Simulation summary

SrPt4Ga2 intermetallic in P42/mnm, (001)-oriented surface, 10.0 Å thin film by optB88-vdW (remark: doubtful) => density of electronic states g(E) within roughly 0.2 eV on either side of the Fermi level 0.368 states/eV per atom
magnesium beryllium nitride (MgBe2N2) in P-3m1, (10-11)-oriented surface, 11.4 Å thin film by HISS (remark: doubtful: it includes the strain energy of another functional's geometry) => E_surf 1.24 J/m2